Calculated properties

[r²SCAN] Al₄Au₂SiY [P4/nmm, #129], Cu_Au center (5-fold site), 1 of 8 replaced: substitution energy = 0.81 eV
[HSE06] Na4TlI5 [Immm], (100) surface, 9.1 Å film: electron affinity (EA) = 1.96 eV
[BEEF-vdW] Ag₂Cl₆Hf, neutral V_Ag center in a sheet, vs. pure elements, 36 atoms/cell (remark: doubtful: it includes the strain energy of another functional's geometry): formation energy E_f = 0.97 eV
[r²SCAN] Co₃Ge₂Si₂ [Cm, #8]: volume = 13.1 Å^3/atom
[r²SCAN] Ba₂IrO₄ [I4/mmm, #139], neutral V_O center (next to 1 Ir), calculated in a cell of 35 atoms: maximum host-atom displacement Δr_max = 0.226 Å
[r²SCAN] Cu3Sn [I4/mmm]: lattice parameter a = 3.856 Å, cell parameter along the c axis = 7.526 Å, crystal density = 9.179 g/cm³, average nearest-neighbor distance ⟨dNN⟩ = 2.694 Å, shortest interatomic distance = 2.694 Å [experimental value: Cu3Sn (phase not stated): density 8.9 g/cm³ (298 K)]
[r²SCAN+D3(BJ)-ATM] Cu₃Zr [C2/m, #12], neutral Bᵢ center, calculated in a cell of 36 atoms: electronic density of states near the Fermi level (within about 0.4 eV) = 0.749 states/eV per atom
[r²SCAN+SOC] Cd₅Te₆Zn [Pm, #6], neutral V_Cd center (site 4 of 5), vs. pure elements, 24 atoms/cell (remark: doubtful: it includes the strain energy of another functional's geometry): formation energy E_f = 2.63 eV
[HSE06] Sr3RhIn3Sn2 [P-62m], (10-10) surface, 13.3 Å film (remark: doubtful: it includes the strain energy of another functional's geometry): surface energy per unit area = 0.67 J m-2
[HSE06] AgBiSn [I4mm, #107]: theoretical energy band gap = 0.00 eV
[HISS] Mo₄Rh₅Zn [P4/mmm, #123]: electronic density of states near the Fermi level (within about 0.2 eV) = 0.402 states/eV per atom
[r²SCAN] BeTl2GeTe4 [I-42m], (001) surface, 16.4 Å film: theoretical Eg^dir = 0.488 eV
[GGA-PBEsol] AuCuZr [P-6m2, #187], (11-20) surface plane, 11.2 Å slab: work function φ = 4.41 eV
[MACE-MPA-0 (machine-learned potential)] Al₄BaO₇ [C2/c, #15]: formation energy = -3.20 eV per atom
[HSE06] AuCuSn₃ [P-1, #2], (010) surface plane, 13.8 Å slab: theoretical energy band gap = 0.00 eV
[r²SCAN] Sr3ZnIn [Cmcm], (001) surface, 8.5 Å film: surface energy per unit area = 0.54 J m-2
[r²SCAN] PdScSi [Pnma, #62]: electronic density of states near the Fermi level (within about 0.4 eV) = 0.495 states/eV per atom
[GGA-PBEsol] Al₁₁InSb₁₂ [Cm, #8]: volume = 22.9 Å^3/atom
[HSE06] Cd₂OS [Cmc2₁, #36], (110) surface plane, 10.5 Å slab (remark: doubtful: the cells may differ in a second way, such as a distortion that only some of them made, so their differences needn't come from the stated change): theoretical energy band gap = 1.74 eV
[GGA-PBEsol] AsB₂P [I-42d, #122], Sn_As center, 1 of 10 replaced: theoretical largest spacing between adjacent energy levels near the Fermi level = 0.947 eV, theoretical ε(lowest unoccupied) − ε(highest occupied) = 0.000 eV
[LDA] InGa3AlP5 [Cm], (010) surface, 5.9 Å film: IP = 5.64 eV
[r²SCAN] ordered Pb₂SnMgTe₃.₅S₀.₅ [P1, #1]: volume = 31.5 Å^3/atom
[vdW-DF2] PtSrZn [P6₃/mmc, #194], Mg_Zn center, 1 of 8 replaced (remark: doubtful): electronic density of states near the Fermi level (within about 0.4 eV) = 0.347 states/eV per atom
[r²SCAN+rVV10+SOC] CuSc₃Si₂Zn₃ [P31m, #157]: electronic density of states near the Fermi level (within about 0.4 eV) = 0.281 states/eV per atom